{"compound": "Ta5Nb6Pd", "space_group": "Immm", "system": "neutral Ta vacancy (site 2 of 3), 24-atom cell, from the pure elements", "method": "DFT (PBEsol)", "remark": "doubtful: it relaxed to a cell whose proportions differ from the given one's by over 8%", "formation energy E_f [eV]": 2.54}
{"compound": "monoclinic Sn2In5(001) slab", "space_group": "No. 12", "system": "14.7 Å slab", "method": "DFT (PBEsol)", "WF [eV]": 4.06}
{"compound": "IrAl2", "space_group": "P31m", "system": "Zn substituting for Al (13-fold site), 1 in 36", "method": "r2SCAN meta-GGA", "average DOS within approximately ±0.4 eV of the Fermi level [states/eV per atom]": 0.247}
{"compound": "cubic zirconium pyrovanadate", "space_group": "No. 205", "system": "La on the Zr site (La_Zr), site fraction 1/4", "method": "r2SCAN meta-GGA", "length of lattice vector a [Å]": 9.071, "average distance from the dopant site to its 6 nearest neighbors [Å]": 2.396, "volume change per atom [%]": 5.385}
{"compound": "Zr4NbPd3", "space_group": "P4/mmm", "system": "(110) surface, 4.8 Å film", "method": "r2SCAN meta-GGA", "WF [eV]": 3.83}
{"compound": "trigonal In3CuAg4(11-20) slab", "space_group": "No. 156", "system": "4.6 Å slab", "method": "HSE06 hybrid DFT", "remark": "doubtful", "average DOS within approximately ±0.2 eV of the Fermi level [states/eV per atom]": 0.341}
{"compound": "monoclinic tantalum diarsenide", "space_group": "No. 12", "method": "r2SCAN meta-GGA", "calculated gap between the highest occupied and lowest unoccupied levels [eV]": 0.000}
{"compound": "cubic Nb6TeS", "space_group": "No. 200", "method": "PET-OMAD-S (machine-learned potential)", "remark": "doubtful: the cell and its end members may not have kept one structure", "energy relative to the composition-weighted average of Nb3Te and Nb3S in their Pm-3n forms [meV/atom]": 39.80}
{"compound": "triclinic Rh2BaF12", "space_group": "No. 2", "system": "2D slab, number of layers: 2", "method": "r2SCAN meta-GGA", "net spin moment [μB/atom]": 0.27}
{"compound": "rhombohedral V3Nb2Ta2C7", "space_group": "No. 166", "system": "Pb on the vanadium site (Pb_V) (site 2 of 2), 16.7% Pb-doped", "method": "BEEF-vdW", "average DOS within approximately ±0.4 eV of the Fermi level [states/eV per atom]": 0.441}
{"compound": "tetragonal Co2RhFe3(110) slab", "space_group": "No. 123", "system": "8.1 Å slab", "method": "HISS", "WF [eV]": 4.72}
{"compound": "orthorhombic HgMg3S4", "space_group": "No. 65", "system": "P on the S site (P_S) (next to 2 Hg and 4 Mg), site fraction 1/16", "method": "HSE06 hybrid DFT", "remark": "doubtful: it includes the strain energy of another functional's geometry", "ΔE_sub [eV]": 2.65}
{"compound": "GaY2Si2", "system": "thin film exposing the (100) face, ≈8-Å-thick layer, indices in the ordered crystal's lattice basis", "method": "HISS", "WF [eV]": 3.66}
{"compound": "orthorhombic Sn4PtIrCaSr", "space_group": "No. 38", "method": "HISS+SOC", "V/N [Å³/atom]": 23.1}
{"compound": "hexagonal Cu2NiCo", "space_group": "No. 187", "method": "HSE06 hybrid DFT", "remark": "doubtful", "E_f [eV/atom]": 0.01}
{"compound": "hexagonal In2SrN2(11-20) slab", "space_group": "No. 194", "system": "7.0 Å slab", "method": "BEEF-vdW", "remark": "doubtful: it includes the strain energy of another functional's geometry", "surface energy σ [J/m^2]": 1.00}
{"compound": "tetragonal Pt2BaP", "space_group": "No. 141", "system": "neutral Ba monovacancy (V_Ba), periodic cell with 32 atoms", "method": "r2SCAN meta-GGA", "average DOS within approximately ±0.4 eV of the Fermi level [states/eV per atom]": 0.406}
{"compound": "monoclinic BiCdS2Cl", "space_group": "No. 12", "method": "DFT (PBEsol)", "frequency of the lowest Γ-point optical mode (negative values denote imaginary frequencies) [cm^-1]": 36.69}
{"compound": "LiAgCuTaTe4", "space_group": "P222", "method": "PET-OMat-S (machine-learned potential)", "E_f [eV/atom]": -0.41}
{"compound": "Ni4ZnO8", "space_group": "R-3m", "system": "neutral Li interstitial, 26-atom cell, from the pure elements", "method": "r2SCAN meta-GGA", "remark": "not the ground state; doubtful", "formation energy E_f [eV]": -3.29}
{"compound": "Cu3AgCd2Si2Te8", "space_group": "C2", "method": "HSEsol", "remark": "doubtful: it includes the strain energy of another functional's geometry", "energy relative to the composition-weighted average of Cu2CdSiTe4 and Ag2CdSiTe4 in their I-42m forms [meV/atom]": 3.402}
{"compound": "TaV2Ir3Rh3Co3", "space_group": "P-1", "method": "SevenNet-l3i5 (machine-learned potential)", "E_f [eV/atom]": -0.37}
{"compound": "kesterite CZGeS", "system": "Pb on the Cu site (Pb_Cu) (site 1 of 2), site fraction 1/8", "method": "DFT (PBEsol)", "ΔE_sub [eV]": 2.20}
{"compound": "orthorhombic BiCa8SbTe4Br2", "space_group": "No. 21", "method": "HSE06 hybrid DFT", "remark": "doubtful: it includes the strain energy of another functional's geometry", "energy relative to the composition-weighted average of Ca4BiTe2Br and Ca4SbTe2Br in their Cccm forms [meV/atom]": 0.037}
{"compound": "trigonal BiRhBaO6(11-20) slab", "space_group": "No. 149", "system": "8.1 Å slab", "method": "BEEF-vdW", "IP [eV]": 6.35}
{"compound": "BaPt2Ga2", "space_group": "P4/nmm", "system": "neutral Pt vacancy (5-fold site), 30-atom cell", "method": "r2SCAN meta-GGA", "average DOS within approximately ±0.4 eV of the Fermi level [states/eV per atom]": 0.491}
{"compound": "monoclinic ReMoS4", "space_group": "No. 12", "system": "2D slab, number of layers: 1", "method": "r2SCAN+D3(BJ)", "cleavage energy [J/m^2]": 0.43}
{"compound": "tetragonal Cu2MgGeSe4(100) slab", "space_group": "No. 121", "system": "14.3 Å slab", "method": "r2SCAN+D3(BJ)", "IP [eV]": 5.95}
{"compound": "monoclinic HgCd3MgTe5(010) slab", "space_group": "No. 8", "system": "9.2 Å slab", "method": "PET-OMat-S (machine-learned potential)", "surface energy σ [J/m^2]": 0.19}
{"compound": "tetragonal Zn2CuTi3(110) slab", "space_group": "No. 123", "system": "7.8 Å slab", "method": "PET-OMat-S (machine-learned potential)", "surface energy σ [J/m^2]": 1.62}
{"compound": "rhombohedral Mn2YSi(11-20) slab", "space_group": "No. 160", "system": "7.7 Å slab", "method": "r2SCAN meta-GGA", "remark": "doubtful", "net spin moment [μB/atom]": 0.63}
{"compound": "hexagonal W3Ta2C5", "space_group": "No. 187", "system": "neutral W on the Ta site (W_Ta), periodic cell with 40 atoms", "method": "HSE06 hybrid DFT", "average DOS within approximately ±0.4 eV of the Fermi level [states/eV per atom]": 0.311}